Computed values

When a neutral Ge vacancy (site 1 of 5) in SiGe5N8 in Pm (28-atom cell, from the pure elements) is calculated with rSCAN (remark: doubtful: it includes the strain energy of another functional's geometry), the formation energy E<sub>f</sub> is 9.35 eV.

When a neutral vacant zinc site (Va<sub>Zn</sub>) in orthorhombic TeZn in No. 44 (in-plane strain: -3% biaxial, plane: (110), cell size: 32 atoms, μ_Te at the Te-rich limit) is calculated with PET-MAD-S 1.6+D3(BJ) (machine-learned potential), the formation energy E<sub>f</sub> is 1.31 eV.

When a neutral Hf-on-Ti antisite in Hf2TiS6 in P-3m1 (36-atom cell, from the pure elements) is calculated with SevenNet-l3i5+D3(BJ) (machine-learned potential), the formation energy E<sub>f</sub> is -0.97 eV.

We ran GGA-PBEsol on a neutral germanium-on-indium antisite defect (Ge<sub>In</sub>) in a sheet of GeIn<sub>2</sub>Te<sub>4</sub> (vs. pure elements, 28 atoms/cell) and found that its formation energy E<sub>f</sub> is 0.43 eV.

We ran GGA-PBE on a neutral vacant titanium site (Va<sub>Ti</sub>) in trigonal C<sub>3</sub>NbTaTi in No. 156 (vs. pure elements, 24 atoms/cell) and found that its formation energy E<sub>f</sub> is 6.28 eV.

We ran MACE-MPA-0 (machine-learned potential) on a neutral Ge vacancy (next to 3 C) in Ge3C in P3m1 (36-atom cell, Ge-rich) and found that its formation energy E<sub>f</sub> is 2.09 eV.

When a neutral vacant germanium site (Va<sub>Ge</sub>) in orthorhombic ordered Ge<sub>0.5</sub>Si<sub>0.5</sub>O<sub>2</sub> in No. 65 (vs. pure elements, 24 atoms/cell) is calculated with r²SCAN, the formation energy E<sub>f</sub> is 11.61 eV.

We ran GGA-PBE on a neutral vacant niobium site (Va<sub>Nb</sub>) in cubic Co<sub>2</sub>Nb in No. 227 (24-atom cell, Co-rich growth conditions) (remark: doubtful: it includes the strain energy of another functional's geometry) and found that its formation energy E<sub>f</sub> is 1.74 eV.

We ran GGA-PBEsol on a neutral vacant iridium site (Va<sub>Ir</sub>) in tetragonal Co<sub>2</sub>IrTa in No. 123 (vs. pure elements, 32 atoms/cell) and found that its formation energy E<sub>f</sub> is 3.08 eV.

We ran PW91 on a neutral O vacancy (site 2 of 3) in beta-Mg2P2O7 in C2/m (33-atom cell, from the pure elements) (remark: doubtful: it includes the strain energy of another functional's geometry) and found that its formation energy E<sub>f</sub> is 3.39 eV.

We ran AM05 on a neutral vacant nickel site (Va<sub>Ni</sub>) (site 1 of 3) in monoclinic CoNi<sub>3</sub>Si<sub>4</sub> in No. 6 (vs. pure elements, 32 atoms/cell) (remark: doubtful: it includes the strain energy of another functional's geometry) and found that its formation energy E<sub>f</sub> is 2.27 eV.

We ran r2SCAN+rVV10 on a neutral germanium-on-tin antisite defect (Ge<sub>Sn</sub>) in tetragonal ordered Sn<sub>0.5</sub>Ge<sub>0.5</sub>O in No. 129 (32-atom supercell at -0.75% equibiaxial strain parallel to (001), pure elements as reservoirs) (remark: doubtful: it includes the strain energy of another functional's geometry) and found that its formation energy E<sub>f</sub> is 0.68 eV.

When a neutral vacant oxygen site (Va<sub>O</sub>) (2-fold site) in orthorhombic Ag<sub>2</sub>O<sub>3</sub> in No. 43 (30-atom cell, O-rich growth conditions) is calculated with MACE-MPA-0 (machine-learned potential), the formation energy E<sub>f</sub> is 0.14 eV.

When a neutral Si vacancy (site 2 of 2) in CdZnSi2O6 in R3 (40-atom cell, from the pure elements) is calculated with r²SCAN (remark: doubtful: it includes the strain energy of another functional's geometry), the formation energy E<sub>f</sub> is 14.04 eV.

We ran PET-OMat-S (machine-learned potential) on the neutral cesium self-interstitial (Cs<sub>i</sub>) in cubic Cl<sub>3</sub>CsHg (vs. pure elements, 40 atoms/cell) and found that its formation energy E<sub>f</sub> is -1.71 eV.

When a neutral vacant nickel site (Va<sub>Ni</sub>) in trigonal In<sub>3</sub>Ni<sub>2</sub> in No. 164 (30-atom cell, Ni-rich growth conditions) is calculated with GGA-PBE (remark: doubtful: it includes the strain energy of another functional's geometry), the formation energy E<sub>f</sub> is 0.37 eV.